Simulation summary

[HSE] V3Mo5N8 [P2/m], neutral V-on-Mo antisite (site 1 of 4), 32-atom cell, from the pure elements (remark: doubtful: it includes the strain energy of another functional's geometry): formation energy E_f = -1.77 eV
[TM] monoclinic Ga₃In₃PSb₅ [Cm], neutral hydrogen in an interstitial position (Hᵢ), 36-atom simulation cell, with respect to the elemental phases (remark: doubtful: it includes the strain energy of another functional's geometry): formation energy E_f = 0.99 eV
[r²SCAN] trigonal Al₅NiLa₃ [P31m], neutral nickel-on-aluminum antisite defect (NiAl) (9-fold site), 27-atom simulation cell, with respect to the elemental phases: formation energy E_f = 0.07 eV
[HSE] orthorhombic NiRh₅Ta₂ [Pbam], neutral nickel-site vacancy (VNi), 32-atom simulation cell, with respect to the elemental phases (remark: doubtful: it includes the strain energy of another functional's geometry): formation energy E_f = 2.37 eV
[HSE] Ti6V7 [R-3m], neutral Ti vacancy (15-fold site), 52-atom cell, V-rich (remark: doubtful: it includes the strain energy of another functional's geometry): formation energy E_f = 2.77 eV
[HSE] cubic Ta₄Sr₃O₁₂ [Im-3], neutral tantalum-site vacancy (VTa), 38-atom simulation cell, with respect to the elemental phases (remark: doubtful: it includes the strain energy of another functional's geometry): formation energy E_f = 6.14 eV
[r²SCAN+SOC] hexagonal Rh₃Lu₅ [P6₃/mcm], neutral lutetium-site vacancy (VLu) (8-fold site), Rh-rich limit, 32-atom supercell (remark: doubtful: it includes the strain energy of another functional's geometry): formation energy E_f = 0.42 eV
[GGA-PBEsol] rhombohedral Ga₅InP₆ [R3], neutral indium-on-gallium antisite defect (InGa) (site 1 of 3), 24-atom simulation cell, with respect to the elemental phases: formation energy E_f = 0.47 eV
[AM05] RhCoZnGa [F-43m], neutral Ga-on-Rh antisite, 32-atom cell, from the pure elements (remark: doubtful: it includes the strain energy of another functional's geometry): formation energy E_f = 1.30 eV
[TM] MnAu7In2Sb2 [I4/mmm], neutral Sb-on-In antisite, 24-atom cell, from the pure elements (remark: not the ground state; doubtful: it includes the strain energy of another functional's geometry): formation energy E_f = 0.09 eV
[r²SCAN] monoclinic SnCu₄Mn [Cm], neutral tin-site vacancy (VSn), 36-atom simulation cell, with respect to the elemental phases: formation energy E_f = 2.30 eV
[r²SCAN] monoclinic In₂B₂PAs₃ [Cm], neutral arsenic-site vacancy (VAs) (next to 2 B), 32-atom simulation cell, with respect to the elemental phases: formation energy E_f = 0.75 eV
[PET-OMAD-S (machine-learned potential)] MgLa2Pd2 [P4/mbm], neutral Mg vacancy, 30-atom cell, from the pure elements: formation energy E_f = 0.95 eV
[r²SCAN] Pb8S5Se3 [P-1], neutral Se interstitial, 32-atom cell, from the pure elements: formation energy E_f = 1.76 eV
[r²SCAN] cubic AgAuZrMg [F-43m], neutral zirconium-site vacancy (VZr), 32-atom simulation cell, with respect to the elemental phases: formation energy E_f = 1.59 eV
[r²SCAN] monoclinic Sn₈Si₇C [Cm], neutral tin self-interstitial (Snᵢ), 48-atom simulation cell, with respect to the elemental phases (remark: doubtful: it includes the strain energy of another functional's geometry): formation energy E_f = 2.71 eV
[MACE-MPA-0 (machine-learned potential)] rhombohedral InCsBr₃ [R-3], neutral bromine-site vacancy (VBr), 30-atom simulation cell, with respect to the elemental phases: formation energy E_f = 1.61 eV
[PET-OMat-S (machine-learned potential)] triclinic Zn₅Hg₂S₆Se [P1], neutral mercury-site vacancy (VHg) (next to 4 S), 28-atom simulation cell, with respect to the elemental phases: formation energy E_f = 2.35 eV
[r²SCAN] trigonal BiPtBaO₆ [P312], neutral oxygen self-interstitial (Oᵢ), 27-atom simulation cell, with respect to the elemental phases: formation energy E_f = 0.63 eV
[r²SCAN] monoclinic TiHf₂GeO₈ [P2/m], neutral fluorine in an interstitial position (Fᵢ), 24-atom simulation cell, with respect to the elemental phases: formation energy E_f = 1.45 eV
[r²SCAN] tetragonal Au₂Mg₄Ca [P4₂/mnm], neutral magnesium-on-gold antisite defect (MgAu), 28-atom simulation cell, with respect to the elemental phases: formation energy E_f = 2.25 eV
[r²SCAN] Nb14WMn [P4/mmm], neutral Nb vacancy (site 2 of 5), 32-atom cell, from the pure elements: formation energy E_f = 2.29 eV
[r²SCAN] Ta5MoN6 [P31m], neutral N vacancy (next to 5 Ta), 36-atom cell, from the pure elements: formation energy E_f = 3.36 eV
[r²SCAN] Sn2GeSi [P-3m1], neutral Si vacancy, 32-atom cell, from the pure elements: formation energy E_f = 0.00 eV